## TiSSe [No. 156], on the lattice of HfSSe
r2SCAN meta-GGA results
hole mass (harmonic mean over directions): 0.215 m_e

## BaB2ZrO6 [R-3], +1% biaxial strain in the (0001) plane
optB88-vdW results
remark: doubtful
hole mass (harmonic mean over directions): 2.551 m_e

## Mo2TeS3 [No. 8]
DFT-LDA results
hole mass (harmonic mean over directions): 0.884 m_e

## cubic PbF2, -1.2% biaxial strain in the (001) plane
WC+SOC results
remark: doubtful
hole mass (harmonic mean over directions): 4.746 m_e

## Al2TaNbO8 [No. 8], -1% biaxial strain in the (010) plane
DFT (PBE) results
hole mass (harmonic mean over directions): 2.857 m_e
energy relative to the unstrained cell: 2.972 meV/atom
mean in-plane stress, positive in tension: -3.711 GPa

## Mg2GeO4 [No. 227], -1% biaxial strain in the (110) plane
DFT (PBEsol) results
remark: doubtful
hole mass (harmonic mean over directions): 0.978 m_e

## SrBaTi2O6 [No. 123], -2% biaxial strain in the (001) plane
DFT (PBEsol) results
remark: doubtful
hole mass (harmonic mean over directions): 1.152 m_e
energy relative to the unstrained cell: 12.13 meV/atom

## B2Nb2SO7 [Cm], -2% biaxial strain in the (010) plane
DFT (PBE) results
hole mass (harmonic mean over directions): 1.285 m_e
energy relative to the unstrained cell: 11.47 meV/atom
mean in-plane stress, positive in tension: -9.091 GPa

## Ge3Si3N8 [Cc], +2% biaxial strain in the (100) plane
DFT (PBE) results
remark: doubtful
hole mass (harmonic mean over directions): 1.614 m_e
energy relative to the unstrained cell: 10.68 meV/atom

## Mo4SeTe7 [No. 156], +1.5% biaxial strain in the (0001) plane, other dimensions held
DFT (PBE) results
remark: doubtful: the gap is so narrow that the bands may be inverted
hole mass (harmonic mean over directions): 1.296 m_e

## BaCaTi2O6 [Fm-3m], -1.2% biaxial strain in the (001) plane
DFT (PBEsol) results
remark: doubtful
hole mass (harmonic mean over directions): 1.102 m_e

## Bi2ZrWO8 [No. 5], +1.2% biaxial strain in the (010) plane
DFT (PBEsol) results
hole mass (harmonic mean over directions): 0.734 m_e
energy relative to the unstrained cell: 2.962 meV/atom
mean in-plane stress, positive in tension: 3.213 GPa